Crystal  Space group  System  Functional  Remark  Result
Kr–Hf pair (neutral atoms, isolated)  -  lowest-energy electronic solution found  scalar-relativistic r²SCAN  -  highest occupied orbital energy (0.35 Å apart) -2.89 eV; highest occupied orbital energy (0.4 Å apart) -2.80 eV; highest occupied orbital energy (0.45 Å apart) -3.09 eV; highest occupied orbital energy (0.5 Å apart) -3.20 eV; highest occupied orbital energy (0.6 Å apart) -3.71 eV; highest occupied orbital energy (0.7 Å apart) -3.76 eV
a-InGaZnO4  -  O atom (bonded to 1 In and 2 Ga at 1.85 to 2.09 Å), sample 7, generated by quenching, no defect introduced  r²SCAN with semicore states  such values missed their lab check; a learned potential made the glass  quadrupole coupling C_Q of ¹⁷O 7.10 MHz
interstitial O at the hcp Ru (12 -10 -2 3)/(-4 -6 10 13) asymmetric 53° boundary  -  site 30 of 161, sorted from most to least stable with an ML potential, 0.77 solute atoms nm⁻²  r²SCAN + Landauer transport  this method missed its lab check on pure metals' clean boundaries  specific resistance added to the clean boundary's 0.028 fΩ m²; specific resistance 0.814 fΩ m²; mean electron reflection probability (incident from the (12 -10 -2 3) grain) 52.8 %; mean electron reflection probability (incident from the (-4 -6 10 13) grain) 59.9 %; Landauer conductance per area 0.6920 ×10¹⁵ S/m²
P21/c Hf0.5Zr0.5O2 with 6.25% of the cations replaced by Sc, charge-balanced by O vacancies at 1.56% site concentration  -  polar-phase (001) in-plane lattice, ε_∥ = +3%, this phase in its lowest-energy epitaxial orientation, single quasirandom Hf15Zr15Sc2O63 supercell  r²SCAN+rVV10  not checked against measurements  mean static permittivity (at fixed strain) 18.6; static permittivity normal to the film (at fixed strain, with its long axis in the film's plane and its twofold axis in the film's plane) 20.3; mean optical permittivity 4.67; lowest principal static permittivity (at fixed strain) 16.1; middle principal static permittivity (at fixed strain) 19.5; highest principal static permittivity (at fixed strain) 20.4
quartz (silicon(IV) oxide)  P3_221, #154  substitutional boron on the silicon site adjacent to substitutional germanium on the silicon site (B_{Si}–Ge_{Si}), charge 0, spin 1/2, about C1 symmetry, nucleus: O with 1 Ge at 1.77 Å, with the most spin  HSE06  -  isotropic ¹⁷O hyperfine coupling a -37.3 MHz; axial ¹⁷O hyperfine coupling b (A∥ = a + 2b) -138 MHz; quadrupole coupling eQVzz/h of ¹⁷O -14.9 MHz; field-gradient asymmetry η 0.78; net spin on the atom (in its Voronoi cell) 0.957 electrons; net s spin on the atom (in its PAW sphere) 0.012 electrons
the gas-phase dissociative ionization e⁻ + WOS → WO⁺ + S + 2 e⁻  -  -  r²SCAN-D4//ωB97X-D3(BJ)  not checked against measurements; a ground state's spin is unsure  thermochemical threshold energy at 0 K 12.99 eV
wurtzite AlN with Zn on 8.33% of the cation sites and Ta on 4.17% of the cation sites  -  stress-free, one quasi-random Al42Zn4Ta2N48 cell  r²SCAN+rVV10  -  mean Born effective charge of N (perpendicular to c) -2.56 e; mean Born effective charge of N (along c) -2.72 e
S at the Σ13 (431)[-111] symmetric tilt grain boundary in fcc Cu  -  one solute atom per 0.98 nm²  PBEsol  the same calculation in r2SCAN missed its lab check  segregation energy from a substitutional site in bulk Cu (negative if bound) (most stable site) -1.01 eV
amorphous 3:1:1 indium-gallium-zinc oxide  -  Zn atom (bonded to 4 O at 1.87 to 2.12 Å), sample 3, generated by quenching, no defect introduced  HSE06 on r²SCAN geometries  such values missed their lab check; a learned potential made the glass  quadrupole coupling C_Q of ⁶⁷Zn -32.8 MHz
adsorbed CHCHCHCHCHCH on Ni(111)  -  -  rev-vdW-DF2  this method missed its lab check  formation energy (against CH4(g) and H2(g)) 5.45 eV
GaAs (gallium monoarsenide)  F-43m, #216  Zr_Ga at the (110) APB, translated along the interface relative to the ideal geometry, total charge +1  HSE06 on r²SCAN geometries (VASP)  not checked against measurements  segregation energy (on the site nearest the fault plane, negative if bound) 0.573 eV; segregation energy (on the lowest site near the fault, negative if bound) -0.068 eV
B2 YRh  Pm-3m  r2SCAN structure  LAK  -  ballistic conductance per area (across the (001) plane) 0.481 ×10¹⁵ S/m²; ballistic conductance per area (across the (110) plane) 0.516 ×10¹⁵ S/m²; ballistic conductance per area (across the (111) plane) 0.532 ×10¹⁵ S/m²
MgCl2(s)  R-3m  etch reaction MgCl2(s) + Hacnac(g) → MgCl(acnac)(g) + HCl(g) (acnac = 4-iminopent-2-en-2-olate)  HSE06-D3(BJ)//r²SCAN+rVV10  only r2SCAN+rVV10 has a lab check's verdict  overall reaction energy per atom removed 2.34 eV
InP (indium monophosphide)  F-43m, #216  tensile axis ∥ [210], all other σ_ij = 0  RPBE  not checked against measurements  engineering tensile strain at the peak stress 27.5 %
amorphous 1:1:2 indium-gallium-zinc oxide  -  Ga atom (neighbours O at 1.81, 1.84 and 1.85 Å; H at 1.66 Å; nearest metal Zn at 2.98 Å; 1.66 Å from the defect) at an O vacancy holding one H (charge +1; as H on metal; the missing O was bonded to 1 Ga and 2 Zn; nearest metals Ga at 1.8 Å, Zn at 2.0 Å, Zn at 2.5 Å, Zn at 3.5 Å and Zn at 3.7 Å)  HSE06 ΔSCF on r²SCAN geometries  not checked against measurements; a learned potential made the glass; without the cell's charged background, about 0.2 eV higher per unit of positive charge  core-level Ga 2p binding-energy shift (relative to its element's mean in the defect-free film) 0.49 eV
the gas-phase reaction MgCl(OMe) → MgCl + OMe  -  -  a collision-limit estimate on ωB97M-V//PBE0-D3(BJ)  not checked against measurements  log10 of an upper bound on the high-pressure rate constant in s⁻¹ (200 °C) -25.1; log10 of an upper bound on the high-pressure rate constant in s⁻¹ (300 °C) -17.6; log10 of an upper bound on the high-pressure rate constant in s⁻¹ (400 °C) -12.3
gas-phase reaction SiMe4 → SiMe3 + Me  -  -  CCSD(T)//PBE0-D3(BJ)  -  bond dissociation enthalpy at 298 K 384.4 kJ/mol
bixbyite In2O3  Ia-3  P on O's site, net spin 1 μB at charge +4 and 0 μB at charge +3  r2SCAN  it has rearranged away from the named sites; one charge is never the lowest (negative U); from an extrapolated curve; such barriers missed their lab check, and real ones can be far lower  classical capture barrier from the configuration-coordinate curves (electron capture at charge +4) 0.07 eV
Cu2O(100) with a bridging OH density of 5.6 nm⁻², as a model of the native oxide on Cu  -  HfCl4 adsorbed on a full inhibitor layer of bis(dimethylamino)dimethylsilane (bound by SiMe2(NMe2)2 + H* → SiC4H12N* + C2H7N; 1.4 per nm²), less one molecule per cell,, 1.43 nm² slab cell, gas phase at 10 Pa  transition-state theory on r²SCAN+rVV10  not checked against measurements; with estimated vibrations  log10 of the equilibrium fractional coverage by the intact molecule, ignoring reactions (250 °C) 0.0
YPd  Cmcm  -  r²SCAN + Boltzmann transport  this method missed its lab check  electron mean free path at 295 K, as ρλ over the phonon-limited resistivity (along a) 8.02 nm; electron mean free path at 295 K, as ρλ over the phonon-limited resistivity (along b) 8.47 nm; electron mean free path at 295 K, as ρλ over the phonon-limited resistivity (along c) 8.09 nm; current-weighted electron mean free path at 295 K (along a) 8.90 nm; current-weighted electron mean free path at 295 K (along b) 8.85 nm; current-weighted electron mean free path at 295 K (along c) 8.72 nm
amorphous GaZnO_x (Ga/Zn = 5/1)  -  O atom (bonded to 2 Ga and 1 Zn; 3.20 Å from the defect) at interstitial H (charge -1; as a hydroxyl; nearest metals Ga at 2.5 Å, Ga at 2.6 Å, Ga at 2.6 Å, Ga at 2.7 Å and Ga at 2.8 Å)  LAK on r²SCAN geometries  such values missed their lab check; a learned potential made the glass; metals trap two of the electrons, and in HSE06 such forms are almost never as stable as charge +1  quadrupole coupling C_Q of ¹⁷O 4.85 MHz
gas-phase ion-pair formation e⁻ + Ru(allyl)2(cod) → Ru(allyl)(cod)⁺ + allyl⁻ + e⁻  -  cod: 1,5-cyclooctadiene  r²SCAN-D4//ωB97X-D3(BJ)  not checked against measurements  thermochemical threshold energy at 0 K 8.02 eV
zinc-blende SiGe  F-43m  vacancy of Ge, an ordered alloy, charge -1, spin 1/2, about Cs symmetry, nucleus: Si with 4 Ge at 2.40 to 2.43 Å, 7.52 Å from the atom with the most spin  DD-PBE0 on HSE06 geometries  a lower, rearranged state exists; the state is in doubt; the ground state is unsure; the isotropic part lacks core polarization  isotropic ²⁹Si hyperfine coupling a -20.4 MHz; axial ²⁹Si hyperfine coupling b (A∥ = a + 2b) -4.21 MHz
amorphous InZnO_x (In/Zn = 1/1)  -  H atom (of a hydroxyl; nearest O at 0.973 and 2.19 Å; its O has In at 2.25 Å (which has 5 O), In at 2.31 Å (5 O), In at 2.50 Å (5 O)) at interstitial H (charge -1; as a hydroxyl; nearest metals In at 2.6 Å, Zn at 2.6 Å, In at 2.6 Å, Zn at 2.7 Å and In at 2.9 Å)  HSE06 on r²SCAN geometries  such values missed their lab check, which had only other elements; a learned potential made the glass; it may ionize in a larger cell; metals trap two of the electrons, and in HSE06 such forms are almost never as stable as charge +1  quadrupole coupling C_Q of ²H 0.280 MHz; field-gradient asymmetry η 0.03
amorphous GaZnO_x (Ga/Zn = 2/1)  -  O atom (bonded to 3 Ga; 3.56 Å from the defect) at interstitial H (charge -1; as a hydroxyl; nearest metals Ga at 2.4 Å, Ga at 2.4 Å, Ga at 2.5 Å, Ga at 2.5 Å and Ga at 2.6 Å)  r2SCAN  such values missed their lab check; a learned potential made the glass; metals trap two of the electrons, and in HSE06 such forms are almost never as stable as charge +1; the sign means little, as η is near 1  quadrupole coupling C_Q of ¹⁷O 4.85 MHz; field-gradient asymmetry η 0.92
gas-phase negative ion formation via e⁻ + AlFI2 → AlFI + I⁻  -  -  CCSD(T)//ωB97X-D3(BJ)  not checked against measurements  thermochemical threshold energy at 0 K 0.44 eV
the gas-phase reaction MgCpCl → MgCp + Cl  -  -  CCSD(T)//PBE0-D3(BJ)  not checked against measurements  bond dissociation enthalpy at 298 K 468.9 kJ/mol
aqueous cleavage of the Si-O bond of SiF3-OSO2OH (a cluster model of SiO2 in sulfuric acid) by water (helped by H3PO4)  -  extra explicit waters: 3, etchant: 1 M, mechanism: associative  PBE0-D3(BJ)/SMD//B3LYP-D4  this method missed its lab check  Gibbs energy of the fourth transition state relative to the separated reactants (Si-O breaks, 25 °C) -37.9 kJ/mol; Gibbs energy of the product complex relative to the separated reactants (25 °C) -62.1 kJ/mol
inner-sphere complexation of [Zn(H2O)6]²⁺ with F⁻ in water to give [ZnF(H2O)5]⁺ and H2O  -  -  PBE0-D3(BJ)/SMD//B3LYP-D4 with 12 explicit outer waters  the same calculation in ωB97M-V/SMD missed its lab check; the method's mean absolute error on like measurements is 2.2 log units  log10 of the binding constant at 25 °C 2.1
beta-trisilicon tetranitride  P6_3/m, #176  substitutional scandium on the silicon site (Sc_{Si}), μ_tot(q = 0) = 1 μB, μ_tot(q = -1) = 0 μB  DD-r²SCAN  such values missed their lab check  emission width at 0 K (electron capture at charge 0) 0.66 eV
homogeneous gas reaction in which CuCl and SiH(CH3)3 swap ligands to yield CuH and SiCl(CH3)3  -  -  ωB97X-D3(BJ)  -  Cu-H distance (new bond in the first product) 1.49 Å; Cu-H Mayer bond order (new bond in the first product) 1.02; Hirshfeld charge on the Cu in the first product 0.20 e; Si-Cl distance (new bond in the second product) 2.08 Å; Si-Cl Mayer bond order (new bond in the second product) 1.09; Hirshfeld charge on the Si in the second product 0.39 e
SiH3I adsorbed on Si-terminated CoSi2(111)  -  -  rev-vdW-DF2  -  zero-point energy change on adsorption 0.02 eV; net Bader charge on the adsorbate 0.05 e; work function change on adsorption (one adsorbate per 1.12 nm²) -0.37 eV; highest harmonic wavenumber of the adsorbate 2194 cm-1